Calculated properties

compound; symmetry; case; theory; remark; result
CdNaRbSe₂; Cccm; -; mTASK; -; CBM effective mass 0.39 m₀
Zn₅Au(010) slab; P2₁/m; 16.0 Å film; HSE; -; N(E) within ~0.2 eV of EF 0.251 states/eV per atom
tetragonal AlPt₃; P4/mbm; Zn replacing Al (Zn(Al)), 12.5% Zn; GGA-PBEsol; doubtful: the k-mesh, or the interpolation on it, may be too coarse; N(E) within ~0.4 eV of EF 0.561 states/eV per atom
PdScY(001) slab; Pnma; 16.6 Å film; WC; -; N(E) within ~0.2 eV of EF 1.229 states/eV per atom
Zn₂Cu₄Y; I4/mmm; -; vdW-DF3-opt1; -; calculated electronic band gap 0.00 eV
Ba4TeI4; C2/m; -; WC; -; N(E) within ~0.2 eV of EF 0.421 states/eV per atom
ZnAgRbSe₂; C2/m; Ni replacing Ag (Ni(Ag)), 1 in 6; SOGGA11; doubtful: it includes the strain energy of another functional's geometry; substitution energy 1.14 eV
ordered In₀.₆Ga₀.₄P₀.₂Sb₀.₈; R3m; -; r²SCAN; -; calculated electronic band gap 0.00 eV
Sc3MoN4; P2/c; B substituting for N (next to 1 Mo and 5 Sc), 1 in 16; r²SCAN; -; "unit-cell parameter a 5.484 Å; unit cell dimension b 6.293 Å; cell parameter along the c axis 5.417 Å; average nearest-neighbor distance at the 6-coordinate dopant site 2.268 Å; relative change in mean atomic volume 1.834 %"
fluorite-type PtSn2; Fm-3m; (110) surface, 9.1 Å film; HSE; -; WF 4.47 eV
RuNb₃Ta₂(010) slab; Cmmm; 6.8 Å film; r²SCAN; -; N(E) within ~0.2 eV of EF 1.085 states/eV per atom
Al₅Ni(110) slab; P4/mmm; 5.9 Å film; HISS; -; WF 4.56 eV
half-Heusler PtTiGe; -; -; vdW-DF3-opt2; -; average volume per atom 17.5 Å³ per atom
W₄TaN₅; P6̄m2; -; GGA-PBEsol; -; N(E) within ~0.4 eV of EF 0.438 states/eV per atom
ordered GaSe₀.₅S₀.₅; Imm2; atomically thin sheet, 1 layer; rev-vdW-DF2; -; CBM effective mass 0.20 m₀
Ga₂BN₂P(100) slab; Imm2; 4.8 Å film; HISS; -; calculated minimum direct band gap 2.149 eV
HfZrTa2Te8; P-3m1; S substituting for Te (site 1 of 4), 1 in 24; SG4; -; N(E) within ~0.4 eV of EF 0.502 states/eV per atom
SnCuPdCo(112̄0) slab; P3m1; 5.8 Å film; HSE; -; WF 4.36 eV
TiAu2Sn; P4/mmm; neutral Sn vacancy, 32-atom cell, from the pure elements; HSE; doubtful: it includes the strain energy of another functional's geometry; formation energy 2.19 eV
CaN6; Fddd; Se substituting for N (2-fold site), 1 in 36; GW (G₀W₀@r²SCAN); -; "calculated largest spacing between adjacent energy levels near the Fermi level 3.042 eV; calculated occupied-unoccupied gap 3.042 eV"
TiVRhGa; F-43m; Ru substituting for Rh, 1 in 8; r²SCAN; -; "unit-cell parameter a 6.130 Å; average nearest-neighbor distance at the 8-coordinate dopant site 2.638 Å; relative change in mean atomic volume -0.087 %"
Ga₈Pt₆Si(0001) slab; R3̄; 10.5 Å film; GGA-PBEsol; -; N(E) within ~0.2 eV of EF 0.359 states/eV per atom
Ge11SiC4; Pm; neutral Ge vacancy (site 5 of 11), 48-atom cell; HSE; -; calculated occupied-unoccupied gap 0.000 eV
Y₄SiSbTe₂; P2/m; neutral missing Te atom (v(Te)) (site 1 of 2), 32-atom cell; r²SCAN; -; "avg. 1NN radial relaxation around the defect (+ outward, − inward) -0.048 Å; max. displacement of host atoms 0.056 Å"
IrRh2CoAl4; R-3m; (11-20) surface, 4.2 Å film; HSE; -; net spin moment 0.20 μ_B/atom
ordered In₀.₅Ga₁.₅Se₂Te; Cm; -; HSE; -; "calculated largest spacing between adjacent energy levels near the Fermi level 1.451 eV; calculated occupied-unoccupied gap 1.451 eV"
Ga₃FeNb₂(101̄0) slab; P6₃/mmc; 4.4 Å film; HSE; -; net spin moment 0.25 μ_B/atom
NiBa₃O₄; R3̄c; P replacing O (P(O)) (next to 6 Ba), 1 in 16; GGA-PBEsol; -; "total spin magnetic moment of the cell 7 μB; maximum spin magnetic moment on a single atom 1.246 μB"
Sc3Ga; -; (10-10) film, about 11 Å thick, with Ti for the outermost Sc; HSE; -; "N(E) within ~0.2 eV of EF 0.397 states/eV per atom; spin polarization ratio near the Fermi energy -22.29 %; maximum spin magnetic moment on a single atom 1.756 μB"
ZrHf2Se3S3; Cm; -; r²SCAN; -; calculated electronic band gap 0.98 eV
Y₂La₂Ge₂O; I4/mmm; B replacing O (B(O)), 1 in 5; r²SCAN; -; substitution energy 6.27 eV
Ag7In3; P-1; neutral Ag vacancy (site 1 of 4), 30-atom cell; GGA-PBEsol; -; N(E) within ~0.4 eV of EF 0.294 states/eV per atom